| Compound | Space group | Functional | Remark | Formation energy [eV/atom] | expt. |
|---|---|---|---|---|---|
| Zr5TaSi4 | P4/m | PET-OMAD-S (machine-learned potential) | - | -0.93 | - |
| In2AlP2Sb | P3m1 | SCAN+rVV10 | - | -0.25 | - |
| La2AuGe | Fm-3m | r2SCAN | - | -0.83 | - |
| BeCd3Se4 | P-43m | LDA | doubtful: it includes the strain energy of another functional's geometry | -0.56 | - |
| HfNbGe2 | R-3m | HSE06 | - | -0.42 | - |
| B4P3N | Imm2 | rVV10 | - | -0.20 | - |
| Sn2SiGe5 | Cm | r2SCAN | - | 0.05 | - |
| sodium lutetium sulfide (NaLuS2) | R-3m | LDA | doubtful: it includes the strain energy of another functional's geometry | -1.95 | - |
| Cu2HgGeSe2Te2 | Fmm2 | r2SCAN+SOC | doubtful: it includes the strain energy of another functional's geometry | -0.21 | - |
| Pb4SeTe3 | Cmmm | PBEsol | - | -0.41 | - |
| ZrTi3Ta4Si4 | Amm2 | PET-OMAD-S (machine-learned potential) | - | -0.61 | - |
| Cs2Ag2TiS4 | C222 | r2SCAN | - | -1.21 | - |
| In6P4AsSb | P3m1 | PBEsol | - | -0.15 | - |
| Ag3Sc2Au2Zn | P-4m2 | BLYP | doubtful: it includes the strain energy of another functional's geometry | -0.38 | - |
| Li2TlGaTe4 | I-4 | LDA | - | -0.49 | - |
| Rb3NbSe4 | I-43m | r2SCAN-L | - | -1.26 | - |
| Zn3PBrI2 | Pm | r2SCAN | - | -0.72 | - |
| Ti5Cu | Cmmm | PET-MAD-S 1.6 (machine-learned potential) | - | 0.02 | - |
| zincblende gallium phosphide | - | MS-B86bl | - | -0.41 | formation enthalpy = -24.4 kcal/mol (sphalerite, 298 K, dissociation pressure) |
| Mg2ZnCu3 | R-3m | LDA | - | -0.18 | - |
| KCaBiI6 | P312 | LDA | - | -1.39 | - |
| Ba2TiSnS6 | Fm-3m | HSE06 | - | -1.39 | - |
| SrZnWO5 | C2/c | r2SCAN+D3(BJ)-ATM | - | -2.51 | - |
| Mg2Pd2Al | Immm | r2SCAN+SOC | - | -0.65 | - |